Simulation summary

compound; case; method; remark; net Bader charge of the nitrogen atom in the ground state [e]; Q_Bader of N (final state, incl. core-hole charge) [e]
β-Si3N4(0001) with 6.0 NH2 and 6.0 NH per nm²; "surface N atom (bonded to 2 H and Si, and to Ga of the adsorbate; donating an H bond to N; level with the adsorbate-free surface's top heavy atom) beside the adsorbed product of the step N-GaMe2* + NH3 → N-GaMe(NH2)* + CH4 (earlier: GaMe3 binds at N-H and loses Me as CH4), coverage 0.67 per nm²"; r2SCAN on r2SCAN+rVV10 geometries; the product may have lower forms; -1.61; -1.43